DFT results

Crystal & Symmetry & Case & Method & Remark & Result & experiment \\
\hline
Ge1 Ir3 Si2 Ti3 & P3, #143 & point defect Ir$_{\mathrm{Si}}^{0}$ (next to 6 Ir and 3 Ti), 27-atom supercell & DFT-PBEsol & - & mean radial displacement of the defect's first coordination shell (positive outward) 0.039 angstrom; maximum displacement of a host atom from its unrelaxed position 0.456 angstrom & - \\
Al3 As1 P2 & I$\bar{4}$m2, #119 & point defect Ti$_{\mathrm{Al}}$ (next to 4 P), site fraction 1/15 & AM05 & - & net magnetic moment of the simulation cell (spin only) 1 μ_B; largest local spin magnetic moment μ$_{spin}$ 0.764 μ_B & - \\
Br1 Cd2 Cl1 H2 O2 & P3m1, #156 & (11$\bar{2}$0) slab, 3.7 Å thick film & DFT-PBEsol & - & surface energy per unit area 0.27 J m-2 & - \\
diamond-cubic Ge & Fd-3m & (001) surface, 4.3 Å film, hydrogen-capped & DFT-PBE & - & conduction band minimum below the vacuum level 3.43 eV & - \\
IrPtGe2 & Pmn21 & (100) surface, 9.1 Å film & DFT (LDA) & - & electronic density of states near the Fermi level (within about 0.2 eV) 0.495 states/eV per atom & - \\
Co2 Rh2 Ru1 & I4/mmm, #139 & (110) slab, 5.6 Å thick film & DFT-PBEsol & - & magnetic moment per atom 0.76 μ_B/atom & - \\
Ga2AlAsSb2 & P3m1 & neutral Sb vacancy (next to 3 Al and 1 Ga), 24-atom cell, from the pure elements & revPBE & doubtful: it includes the strain energy of another functional's geometry & energy of formation 2.63 eV & - \\
wurtzite zinc selenide & - & (10$\bar{1}$0) slab, 10.3 Å thick film & DFT-PBEsol & - & VBM depth below vacuum 5.66 eV & ZnSe (phase not stated): ionisation energy 6.82 eV (photothreshold) \\